Q: What does r²SCAN give for Ag2Sc4BiAsSe4 (C222)?
A: The mean bond length at the Bi site for 4-fold coordination is 2.874 Å.

Task: estimate the GGA-PBEsol result for MgCdGe2BiAs3 (P1).
Answer: mean bond length at the Bi site for 4-fold coordination 2.784 Å

Task: estimate the GGA-PBEsol result for Zn2Sn2Bi2PAs (P1).
Answer: mean bond length at the Bi site for 4-fold coordination 2.811 Å

Q: What does r²SCAN give for Be2Ge2PBi3 (C2)?
A: The mean bond length at the Bi site for 4-fold coordination is 2.640 Å.

Task: estimate the r²SCAN result for orthorhombic Zr3Pd4Bi3As (I222, no. 23).
Answer: mean bond length at the Bi site for 4-fold coordination 2.783 Å

Q: What does r²SCAN give for orthorhombic ZnGaSnBi2Sb (Imm2, no. 44)?
A: The mean bond length at the Bi site for 4-fold coordination is 2.832 Å.

Q: What does r²SCAN give for monoclinic In2Ga4AsP3Bi2 (C2, no. 5)?
A: The mean bond length at the Bi site for 4-fold coordination is 2.752 Å.

Task: estimate the GGA-PBEsol result for monoclinic Zn2Sn2Bi3As (C2, no. 5).
Answer: mean bond length at the Bi site for 4-fold coordination 2.815 Å